First-principles data

r²SCAN+rVV10 run on Sn-alloyed BaZrO3 perovskite with 4 Sn on the Zr sublattice per 8 formula units, one SQS realization, zero-stress geometry, s.g. P42/mmc (remark: not checked against measurements) finished: O contribution to the valence band maximum = 0.99, normalised weight w_Sn at the conduction band edge = 0.44, normalised weight w_O at the conduction band edge = 0.41, normalised weight w_Zr at the conduction band edge = 0.14
r²SCAN run on amorphous indium gallium zinc oxide with an atomic ratio of In:Ga:Zn = 2:3:1, O atom (bonded to 2 In and 1 Ga; 3.04 Å from the defect) at an O vacancy (charge 0; the missing O was bonded to 2 In and 2 Ga; nearest metals In at 1.9 Å, Ga at 1.9 Å, Ga at 2.4 Å, In at 2.4 Å and In at 3.6 Å) (remark: not checked against measurements; a learned potential made the glass; with the core hole its sign may differ) finished: initial-state ΔBE(O 1s) vs. the O mean in the defect-free film = 0.15 eV, O 1s binding energy shift in the initial-state approximation, relative to the same atom without the defect = 0.08 eV
RPBE//r²SCAN+rVV10 run on hydroxylated hexagonal La2O3(0001) surface with 10.0 OH/nm², reaction O-AlCl2* + H2O → O-AlCl(OH)* + HCl (co-reactant's ligand exchange; following O-H* + AlCl3 → O-AlCl2* + HCl; the grafted Al is bonded to one O and one OH of the surface), 1.20 nm² slab cell (remark: not checked against measurements; other bonds change too) finished: reaction energy ΔE, separated reactants → separated products = 0.41 eV, reaction energy from separated reactants to adsorbed products, before desorption = 0.29 eV, product desorption energy = 0.12 eV
PBE0-D3(BJ)/SMD//B3LYP-D4 run on SiF3-OSiH3 + NH2OH(aq) (Si–O cleavage, attack via the etchant's O, SiO2 cluster model), 3 additional explicit water molecules, 1 M etchant, associative mechanism (remark: this method missed its lab check) finished: overall free-energy barrier ΔG‡ (25 °C, largest climb from the reactants or any earlier minimum) = 38.1 kJ/mol, log10(k_Eyring/s⁻¹) per bond at 25 °C with 1 mol/L etchant = 6.1
HSE run on wurtzite AlN (P63mc), Hf on Al's site next to Zn on Al's site, charge +1, spin 1/2, about Cs symmetry, nucleus: N with 3 Al at 1.85 to 1.88 Å and 1 Zn at 1.96 Å, 3.31 Å from the atom with the most spin, mean of 2 alike finished: ¹⁴N principal hyperfine coupling constant (smallest in magnitude) = -0.72 MHz, intermediate-magnitude principal value of the ¹⁴N hyperfine tensor = -0.78 MHz, ¹⁴N HFC tensor principal value of greatest magnitude = 8.63 MHz, core-polarization correction to the ¹⁴N Fermi-contact hyperfine coupling = -3.02 MHz
r²SCAN+rVV10 run on hydroxylated α-Al2O3(1-102), with 4.1 terminal OH and 4.1 bridging OH per nm², after replacing 8.2 OH per nm² by F, lateral cell area of 1.22 nm² (remark: a rebuilt layer, which a real surface needn't reach; the starting surface has a lower form) finished: broken back-bond count per simulation cell = 7
CCSD(T)//ωB97X-D3(BJ) run on ligand redistribution WH2(O)Cl2(g) + SiH4(g) → WH3(O)Cl(g) + SiH3Cl(g) (remark: not checked against measurements) finished: molar reaction enthalpy Δ_rH at T = 298 K = 14.5 kJ/mol
LAK on r²SCAN geometries run on GaAlAs2 (P-4m2) with Se on 1.56% of the As sites (3.4×10²⁰ cm⁻³), ordered alloy, periodic array of neutral dopants, at the undoped r2SCAN lattice, no spin-orbit coupling (remark: not checked against measurements) finished: number of conduction-band electrons per donor = 1
ωB97M-V/C-PCM//B3LYP-D4 run on Si-N cleavage reaction in the SiN_x wet etch by aqueous H3PO4 (model cluster Si(NH2)2(OH)-NHSiH3), 4 additional explicit water molecules, 1 M etchant, associative mechanism (remark: this method missed its lab check; probably overstates the barrier, as another protonated group would leave first; ωB97M-V's Si-N barriers are far below those from measured etch rates) finished: overall free-energy barrier ΔG‡ (25 °C, largest climb from the reactants or any earlier minimum) = 35.7 kJ/mol, log10(k_Eyring/s⁻¹) per bond at 25 °C with 1 mol/L etchant = 6.5
r²SCAN run on alpha-Ge, nearest-neighbor C_Ge–N_Ge pair, at the measured lattice, charge -3, C1 symmetry, local vibrational mode: the 5th highest of 5 finished: harmonic frequency = 312 cm^-1, harmonic wavenumber after ¹⁴N → ¹⁵N isotopic substitution at the defect N atom = 307 cm^-1, harmonic wavenumber ν̃ with the defect's carbon-12 atom replaced by carbon-13 = 311 cm^-1
r²SCAN molecular dynamics run on H-terminated Si(100)-(2×1) with 6.8 H per nm² replaced by F, one impact of a neutral 25 eV Ar atom, normal incidence, aim point 0.1 Å from the highest-lying Si, line–atom distances 0.59 Å (F, 1.5 Å above top) and 0.10 Å (Si, at top), 0 K slab (remark: one trajectory, not a mean) finished: maximum depth d_max of Ar below the topmost host atom (negative above it) = -0.94 Å, minimum projectile–F distance along the trajectory = 1.59 Å, minimum projectile–Si distance along the trajectory = 2.21 Å, maximum recoil energy of any Si target atom = 7.10 eV, maximum recoil energy of any F target atom = 14.47 eV
r²SCAN run on HfO4Zr (Cmmm), Li_i center (remark: the spin is unsure; a lower state may be missing) finished: number of unpaired electrons (q = +1) = 0.0, number of unpaired electrons (q = 0) = 1